Calculated properties

The band of the O-H stretch of weakly hydrogen-bonded OH bonded to La and Si (mixed with the O-H stretch of weakly hydrogen-bonded OH bonded to Si; one mode per cell) at the reacting site after the step La-O-H* + Hf(NMe2)4 → La-O-Hf(NMe2)3* + HNMe2 (earlier: LaCp3 binds at O-H and loses Cp as CpH, then H2O replaces the grafted group's Cp with OH, releasing CpH (twice)) on α-cristobalite SiO2(101) with 4.9 single silanols per nm² (1.6 nm² cell) was studied in r²SCAN+rVV10 (remark: not checked against measurements; other bonds also changed, which the equation doesn't show; the product may have lower forms), where its IR intensity per cell with the field normal to the surface equals 1.4 km/mol.